DFT results

Formula  Symmetry  Theory  Result
monoclinic Pb2Cu2Cl7  No. 12  r2SCAN+U+rVV10  Cl 3p-band center vs. VBM (occupied states) -2.26 eV
AmS2I2  P-1  r2SCAN+rVV10  I 5p-band center vs. VBM (occupied states) -1.77 eV
paraelectric SbSI  No. 62  r2SCAN+rVV10  I 5p-band center vs. VBM (occupied states) -1.57 eV
chalcopyrite ZnSiAs2  -  DFT (r2SCAN)  As 4p-band center vs. VBM (occupied states) -3.13 eV